Formula	Symmetry	System	Method	Remark	Result	measured
2H-SiC	-	-1.5% uniaxial strain parallel to [0001]	PBEsol	-	hole eff. mass (directional harmonic avg.) 0.624 m0; E_strained − E_unstrained 3.982 meV atom⁻¹; σ_uniaxial (tensile > 0) -8.182 GPa	SiC (6H, P63mc): hole mass = 1 m_e (p-type, Hall measurements)
Zn₂HgCdS₄	Cm	(100)-plane biaxial strain: -3%, cell clamped out of plane	AM05	-	hole eff. mass (directional harmonic avg.) 0.327 m0; E_strained − E_unstrained 18.78 meV atom⁻¹; average in-plane normal stress (+ tensile, − compressive) -4.734 GPa	-
ScInO₃	P3m1	-	PBEsol	doubtful	hole eff. mass (directional harmonic avg.) 1.267 m0	-
Ta₂LiAgO₆	Cmmm	-	vdW-DF	-	hole eff. mass (directional harmonic avg.) 0.905 m0	-
HfAlLuO₅	Amm2	-	r²SCAN	-	hole eff. mass (directional harmonic avg.) 1.846 m0	-
SnSi₅C₆	C2	under 10 GPa pressure	PBEsol	-	hole eff. mass (directional harmonic avg.) 0.539 m0	-
cubic SrF2	Fm-3m	+1.6% biaxial strain in the (110) plane	PBEsol	doubtful	hole eff. mass (directional harmonic avg.) 2.148 m0	-
cinnabar (HgS)	P3₂21	-	PBEsol	-	hole eff. mass (directional harmonic avg.) 1.028 m0	-